Calculated properties

- amorphous InGaZnO4 of low density (5.24 g/cm³), O atom (bonded to 2 In, 1 Ga and 1 Zn; 3.59 Å from the defect) at interstitial H (charge -1; as a hydroxyl; nearest metals Ga at 2.6 Å, In at 2.7 Å, In at 2.7 Å, In at 2.9 Å and Zn at 3.0 Å): HSE06 on r2SCAN geometries (remark: such values missed their lab check; a learned potential made the glass; metals trap two of the electrons, and in HSE06 such forms are almost never as stable as charge +1; includes a lasting rearrangement of the glass) NQCC C_Q for ¹⁷O -2.27 MHz
- In-Ga-Zn oxide (amorphous, 1:3:2 metal atomic ratio), O atom (bonded to 1 In, 1 Ga and 1 Zn; 2.80 Å from the defect) at an O vacancy holding two H (charge +2; as one H on metal and a hydroxyl; the missing O was bonded to 2 In, 1 Ga and 1 Zn; nearest metals Ga at 1.7 Å, In at 2.2 Å, Zn at 2.6 Å, In at 2.7 Å and Ga at 3.7 Å): HSE06 on r2SCAN geometries (remark: such values missed their lab check; a learned potential made the glass) NQCC C_Q for ¹⁷O 5.67 MHz
- In-Ga-Zn oxide (amorphous, 5:1:6 metal atomic ratio), O atom (bonded to 2 In and 1 Zn; 3.90 Å from the defect) at interstitial H (charge +1; as a hydroxyl; nearest metals Zn at 2.4 Å, Zn at 2.4 Å, In at 2.5 Å, Zn at 2.8 Å and In at 2.9 Å): HSE06 on r2SCAN geometries (remark: such values missed their lab check; a learned potential made the glass) NQCC C_Q for ¹⁷O 4.59 MHz
- In-Ga-Zn oxide (amorphous, 4:2:3 metal atomic ratio), O atom (bonded to 3 In at 1.97 to 2.16 Å), defect-free, quenched sample 5: LAK on r2SCAN geometries (remark: such values missed their lab check; a learned potential made the glass) NQCC C_Q for ¹⁷O -3.71 MHz